Simulation summary

With RPBE//rev-vdW-DF2, we obtain for the surface reaction cyclo[C(O)CCCHCHCHCHCH](a) → CCCHCHCHCHCHCO(a) on the Cu(111) facet (remark: a lower path, on which other bonds change too, may exist) a forward barrier Ea,fwd, referenced to the adsorbed reactant of 1.74 eV.
With B2GP-PLYP-D3(BJ)//ωB97X-D3(BJ), we obtain for gaseous GaMe2(dmp) (name: (3-dimethylaminopropyl)dimethylgallium) (remark: not checked against measurements) a vertical ionization potential of 8.32 eV and an adiabatic ionisation potential (AIP) of 7.26 eV.
Calculations on a Ga-for-Al substitution in alpha-aluminium oxide (R-3c, No. 167) (-1 charge state, S = 1/2, symmetry close to C3) with DD-PBE0 on HSE06 geometries (remark: this charge is never the stable one) yield a summed spin population Σρ(Al) of 0.03 electrons, a summed spin population Σρ(Ga) of 0.45 electrons and a summed spin population Σρ(O) of 0.53 electrons.
With HSE06 ΔSCF, we obtain for an O atom (bonded to 2 Si at 1.61 Å with an angle of 126°; 5.4 Å into the amorphous SiO2 from the interface) in a stack of SiO2/4H-SiC(11-20) interface (remark: atoms' shifts narrowly missed their lab check; one small model of the interface) an O 1s binding energy shift relative to the average inside the amorphous SiO2 of -0.01 eV.
With r2SCAN+rVV10//rev-vdW-DF2, we obtain for CpH adsorbed on Al/Sc-terminated Al3Sc(111) (remark: the same calculation in rev-vdW-DF2 missed its lab check) a surface binding energy of the adsorbate, Eb (negative if bound) of -1.31 eV and a reaction energy of formation from gaseous CH4 and gaseous H2 of 5.45 eV.
With DFT-r2SCAN, we obtain for a Zn-for-In substitution in bixbyite indium sesquioxide (24d Wyckoff site with 6 oxygen neighbors, average site–O distance 2.19 Å) (remark: the spin is unsure) a no. of unpaired electrons for defect charge +2 of 1, a no. of unpaired electrons for defect charge +1 of 0.0, a no. of unpaired electrons for defect charge 0 of 1, a no. of unpaired electrons for defect charge -1 of 0.0, a local magnetic moment on the Zn atom in charge state +2, within its PAW sphere of 0.08 μ_B and a local magnetic moment on the Zn atom in charge state 0, within its PAW sphere of 0.10 μ_B.
Calculations on the gas-phase reaction B(OH) → B + OH with a collision-limit estimate on CCSD(T)//PBE0-D3(BJ) (remark: not checked against measurements) yield an upper-bound log10 k(p→∞) at 200 °C, with k in s⁻¹ of -54.7, an upper-bound log10 k(p→∞) at 300 °C, with k in s⁻¹ of -42.3 and an upper-bound log10 k(p→∞) at 400 °C, with k in s⁻¹ of -33.6.
Calculations on a Zn atom (bonded to 3 O; 2.76 Å from the defect) at an O vacancy holding two H (charge +2; as one H on metal and a hydroxyl; the missing O was bonded to 1 In and 3 Zn; nearest metals Zn at 1.8 Å, In at 2.0 Å, Zn at 2.4 Å, Zn at 2.4 Å and In at 3.6 Å) in a-InGaZnO (In:Ga:Zn = 5:1:6) with DFT-r2SCAN (remark: not checked against measurements; a learned potential made the glass; includes a lasting rearrangement of the glass; without the cell's charged background, about 0.2 eV higher per unit of positive charge; with the core hole its sign may differ) yield a Zn 1s binding energy shift without final-state effects, relative to the Zn average in the defect-free film of 0.41 eV and an initial-state ΔBE(Zn 1s) vs. the same atom without the defect of -0.20 eV.
Calculations on a Pt-for-Ru substitution in ruthenium monosilicide (Pm-3m, No. 221) with DFT-PBEsol (remark: not checked against measurements) yield an E_f − E_f,min for Pt sites, Ru-rich limit bounded by zero native defect formation energy of 0.00 eV, an E_f − E_f,min for Pt sites, Si-rich limit bounded by zero native defect formation energy of 0.00 eV and a ΔEf relative to the most stable Pt site (midpoint chemical potentials) of 0.00 eV.
With rev-vdW-DF2, we obtain for substitutional O on the S site in freestanding GaS monolayer (remark: such values missed their lab check) an acceptor ionization energy (0/-) of 2.62 eV, a (0/-) level's depth below the conduction band minimum of -0.19 eV and a charge-state transition energy E(0/-1) on the absolute vacuum scale of -3.82 eV.
With optB88-vdW//rev-vdW-DF2, we obtain for the reaction Ir(CH2CHCH2)(CO)* → Ir(CO)* + CH2CHCH2* on Ir(111) (remark: the same calculation in rev-vdW-DF2 missed its lab check) a forward barrier Ea,fwd, referenced to the adsorbed reactant of 0.63 eV.
Calculations on *CH3NCH2 → *CH3N + *CH2 on the Al-terminated (110) facet of Al3Ta with rev-vdW-DF2 (remark: not checked against measurements) yield a surface reaction energy ΔE, each adsorbate in its own cell of -0.70 eV.
Calculations on the reaction SiCl2I* → SiCl2* + I* on Si-terminated TaSi2(10-12) with optB88-vdW//rev-vdW-DF2 (remark: the same calculation in rev-vdW-DF2 missed its lab check) yield a forward barrier Ea,fwd, referenced to the adsorbed reactant of 0.09 eV.
With transition-state theory with Eckart tunneling on ωB97M-V//ωB97X-D3(BJ), we obtain for the gas-phase reaction HfCpCl3 + Si(NH2)4 → Hf(NH2)CpCl2 + SiCl(NH2)3 (second reactant: a molecular model of an amino group; surface modeled: silicon nitride) (remark: not checked against measurements; the pair has a much lower bound form, so the molecule may stay on the site instead; another of the model's groups binds in the highest saddle, which may lie too low; overstated, as the saddle lies below the reactants) a log10 of the per-collision reaction probability at 100 °C in the high-pressure limit of -5.2, a log10 of the per-collision reaction probability at 200 °C in the high-pressure limit of -5.2, a log10 of the per-collision reaction probability at 300 °C in the high-pressure limit of -5.7 and a log10 of the per-collision reaction probability at 400 °C in the high-pressure limit of -6.0.
Calculations on H loss from SiH3N(C(CH3)(NCH3))(CH3)* to give SiH2N(C(CH3)(NCH3))(CH3)* + H* on the Ni-terminated (100) facet of δ-Ni2Si (axis order b < a < c) with harmonic transition-state theory on RPBE//rev-vdW-DF2 (remark: it probably has a faster way to split) yield a log10(kf/s⁻¹) at 200 °C of 12.2, a log10(kf/s⁻¹) at 300 °C of 12.3, a log10(kf/s⁻¹) at 400 °C of 12.4, a log10 of the backward rate constant in site⁻¹ s⁻¹ at 300 °C and unit coverages of 13.1 and a log10 of the reactive uptake coefficient per gas-surface collision at T = 300 °C of 0.0.
Calculations on interstitial hydrogen in amorphous indium zinc oxide (In:Zn = 1:2) (sample #7, 156 atoms) with DFT-r2SCAN (remark: a learned potential made the glass; not checked against measurements) yield a mean O-site energy relative to the most stable form identified, over all O sites, +1 charge state of 0.71 eV and a σ(E) across all O sites at charge +1 of 0.35 eV.